CsInRuH6 [P312] | MACE-MPA-0 (machine-learned potential) (remark: without LO-TO splitting) | maximum zone-center phonon frequency (no LO-TO splitting) 1930 cm-1